First-principles data

We ran DFT (PBEsol) on an unsupported Ø 0.86 nm nanowire with [10-10] axial orientation, made of Co (P63/mmc, hexagonal) (24-atom repeat unit, axial transport at 300 K) (remark: not checked against measurements; a lower magnetic state may have been missed) and found that its G_ball (ΔEF = -0.2 eV) is 6.12 G₀, its G_ball (ΔEF = -0.1 eV) is 6.71 G₀, its G_ball (ΔEF = +0.1 eV) is 7.79 G₀ and its G_ball (ΔEF = +0.2 eV) is 8.25 G₀.